According to transition-state theory on HSE06-D3(BJ)//r2SCAN+rVV10, the reaction AsHC(CH3)3* → AsH* + H* + CH2C(CH3)2(g) (β-hydride elimination; the group's β H atom goes to a surface P atom that is bonded to its site) at two bonded surface atoms (In-AsHC(CH3)3 and P-H) on otherwise clean InP(110) (1.47 nm² cell) (remark: not checked against measurements; a lower path may exist) has a log k (base 10, s⁻¹), 400 °C of -5.6, a log k (base 10, s⁻¹), 550 °C of -1.9 and a log k (base 10, s⁻¹), 700 °C of 0.7. According to transition-state theory on RPBE//r2SCAN+rVV10, the reaction F* + H* → HF(g) (recombinative desorption) at facing atoms of two dimer rows (Ge-F and Ge-H) on otherwise H-terminated Ge(001)-(2×1) (surface supercell of 2.56 nm²) (remark: r2SCAN+rVV10 missed its lab check on barriers; a state with two lone dangling bonds may have a lower, spin-polarized form) has a log k (base 10, s⁻¹), 300 °C of -2.4, a log k (base 10, s⁻¹), 400 °C of 0.0 and a log k (base 10, s⁻¹), 500 °C of 1.8. According to transition-state theory on HSE06-D3(BJ)//r2SCAN+rVV10 with a CCSD(T) cluster correction, the etch step (*O)2Si(OH)2 + H2O(g) + H2O(g) → (*O)Si(OH)3 + *OH + H2O(g) (H2O breaking the Si-O back bond, with a second H2O as the proton's relay; once the site has reacted with 1 H2O) on α-cristobalite SiO2(101) at 4.9 NH2/nm² (in-plane cell area of 1.63 nm²) (remark: r2SCAN+rVV10 missed its lab check on barriers; a higher saddle may lie on the way; a lower path may exist; the surface is metastable, as it has a lower form) has a log10 of the rate constant in s⁻¹ for passage from the adsorbed state through the TS at 25 °C of -8.8, a log10 of the rate constant in s⁻¹ for passage from the adsorbed state through the TS at 250 °C of -0.6 and a log10 of the rate constant in s⁻¹ for passage from the adsorbed state through the TS at 600 °C of 3.7. According to transition-state theory on r2SCAN+rVV10, the reaction N-Si(SiCl3)(NH2)2* + NH3 → N-Si(NH2)3* + SiHCl3 (co-reactant's ligand exchange; following N-H* + Si2Cl6 → N-Si(SiCl3)Cl2* + HCl and then N-Si(SiCl3)Cl2* + NH3 → N-Si(SiCl3)Cl(NH2)* + HCl and then N-Si(SiCl3)Cl(NH2)* + NH3 → N-Si(SiCl3)(NH2)2* + HCl; the grafted Si is bonded to one NH of the surface; SiCl3 = trichlorosilyl) on β-Si3N4(0001) with 6.0 NH2 and 6.0 NH per nm² (1.50 nm² cell) (remark: this method missed its lab check on barriers) has a lg(k/s⁻¹) for passage over the barrier from the adsorbed state at 300 °C of 4.8 and a lg(k/s⁻¹) for passage over the barrier from the adsorbed state at 400 °C of 5.6. At the transition-state theory on HSE06-D3(BJ)//r2SCAN+rVV10 level, the etch step (*Si)2(*SiI)SiI → the surface without it + SiI2(g) (SiI2 leaving, with its neighbour's I) on Si(100)-(2×1), with one I on each dimer atom (1.18 nm² cell) (remark: r2SCAN+rVV10 missed its lab check on barriers; for the first to leave a perfect terrace; includes the strain of a crowded layer; the products lie above the transition state; the saddle may be that of another motion) shows a base-10 logarithm of the rate constant over the barrier, in s⁻¹, at 25 °C of -61.8, a base-10 logarithm of the rate constant over the barrier, in s⁻¹, at 250 °C of -28.9 and a base-10 logarithm of the rate constant over the barrier, in s⁻¹, at 600 °C of -11.4.